Computed values

According to transition-state theory on rev-vdW-DF2//r2SCAN+rVV10, the reaction Hf(NMe2)4 → HfC8H24N4(H)* (in which the surface's O-H bond parts, with what it took from the surface in brackets; Hf(NMe2)4 = tetrakis(dimethylamido)hafnium) at a full inhibitor layer of butyl(dimethylamino)dimethylsilane (bound by SiMe2(nBu)(NMe2) + H* → SiC6H15* + C2H7N; 2.5 per nm²) on amorphous HfO2 with 6.7 OH/nm² (cell footprint 1.19 nm², gas pressure set to 10 Pa) (remark: not checked against measurements; one patch of a glass that a learned potential made; with estimated vibrations) has an Arrhenius Ea of the reaction from the adsorbed state at 250 °C of 1.44 eV, a log10 of the surface reaction rate constant relative to the adsorbed state, k in s⁻¹, T = 250 °C of -4.0 and a log₁₀ of the forward reaction rate per surface site (s⁻¹) at 250 °C, back reaction ignored of -13.3.
At the transition-state theory on HSE06-D3(BJ)//r2SCAN+rVV10 level, the reaction [C4H9O3P]H* + Ru(EtCp)(dmpd) → [C4H9O3P]Ru(EtCp)* + Hdmpd (Ru(EtCp)(dmpd) = (2,4-dimethylpentadienyl)(ethylcyclopentadienyl)ruthenium) at a full inhibitor layer of butylphosphonic acid (bound by BuPO3H2 + OH* → PC4H10O3* + H2O; 0.7 per nm²) on model SiOCH: methylated a-SiO2, 2.8 Si-CH3 nm⁻², 1.4 OH nm⁻² (cell footprint 1.45 nm², gas pressure set to 10 Pa) (remark: not checked against measurements; from a constrained structure, not a true saddle; one patch of a glass that a learned potential made; the slab may have a lower form; the top may be a constrained point on the way into the layer; with estimated vibrations) shows a log10 of the net turnover frequency in s⁻¹ at 150 °C, neglecting competing reactions of -11.2, a log10 of the net turnover frequency in s⁻¹ at 250 °C, neglecting competing reactions of -9.3 and a log10 of the net turnover frequency in s⁻¹ at 350 °C, neglecting competing reactions of -8.0.
At the transition-state theory on optB88-vdW//r2SCAN+rVV10 level, the reaction Ru(cymene)(chd) → Ru(cymene)* + chd (with further changes of bonds; Ru(cymene)(chd) = (1,3-cyclohexadiene)(p-cymene)ruthenium) on TiN(111) + 1 ML O (next-layer N sites) + 1/3 ML H (on O) (cell footprint 0.93 nm², gas pressure set to 10 Pa) (remark: not checked against measurements; other bonds change too; with estimated vibrations) shows an Arrhenius activation energy for product desorption into the gas phase at 250 °C of 0.70 eV and a log10 of the rate coefficient for desorption of the gaseous product in s⁻¹ at 250 °C of 6.6.
According to r2SCAN+rVV10, the reaction MoO2Cl2 → MoOCl2* + O* at a full inhibitor layer of aniline (bound by aniline → C6H6N* + ½ H2; 3.3 per nm²) on clean ruthenium (10-10) surface (0.92 nm² periodic slab model) (remark: not checked against measurements; an unconfirmed saddle; r2SCAN+rVV10's magnetism here may be an artefact; the inhibitors move aside, over an unknown barrier) has an ETS relative to the separated reactants of -1.43 eV and a shift of the transition-state energy by the inhibitor, inhibited less uninhibited surface, each at its best site of 2.70 eV.
At the transition-state theory on r2SCAN+rVV10 level, the reaction SiH2I2 → SiH2I* + I* at a full inhibitor layer of aniline (bound by aniline → C6H6N* + ½ H2; 2.7 per nm²), less one molecule per cell, on clean tungsten (110) surface (cell footprint 1.48 nm², gas pressure set to 10 Pa) (remark: not checked against measurements; an upper limit; its electronic state is in doubt; with estimated vibrations) shows a log10 of the net turnover frequency in s⁻¹ at 250 °C, neglecting competing reactions of 4.1, a log10 of the net turnover frequency in s⁻¹ at 400 °C, neglecting competing reactions of 4.1 and a log10 of the net turnover frequency in s⁻¹ at 550 °C, neglecting competing reactions of 4.0.